Computed values

Task: estimate the DFT-r2SCAN result for F6 H1 Ru1 Tl1 in P1.
Answer: principal EFG component V_zz at the Tl site 5.65 ×10²¹ V/m², asymmetry parameter of the electric field gradient at Tl 0.23, principal EFG component V_zz at the Ru site -15.3 ×10²¹ V/m², asymmetry parameter of the electric field gradient at Ru 0.74, size of the Ru NMR quadrupolar coupling C_Q 171 MHz and highest-frequency Ru NQR line 47.2 MHz

Q: What does r²SCAN+rVV10 give for At3 K1 Rb2 in P-3m1?
A: The ΔE(VB1–VB2) is 0.00 eV.

Q: What does DFT-r2SCAN give for Co1 Fe1 P2 Sr1 in I-4m2?
A: The volume per atom is 16.3 Å^3/atom.

Task: estimate the r²SCAN+rVV10 result for S6 Sr2 Tl3 U1 in C2/m.
Answer: electron effective mass m* 5.20 m₀

Q: What does r²SCAN+rVV10 give for Fr2KBr3 in P-3m1?
A: The nearest-neighbour K–Br distance is 3.34 Å and the nearest-neighbour Fr–Br distance is 3.65 Å.

Q: What does r²SCAN+rVV10 give for Nb1 Te4 W1 in Cm (remark: metallic, and in good metals electrons carry most of the heat)?
A: The K/G is 1.97, the compressional wave velocity is 3.09 km/s, the transverse acoustic velocity is 1.70 km/s, the average acoustic velocity is 1.90 km/s, the Debye temperature is 190 K and the κ_min is 0.41 W m⁻¹ K⁻¹.

Q: What does DFT-r2SCAN give for Cr1 Pd5 Zn2 in Pbam?
A: The calculated E_gap is 0.00 eV.

Task: estimate the DFT-r2SCAN result for Pt5 Rh1 Sc4 in C2/m.
Answer: volume per atom 16.7 Å^3/atom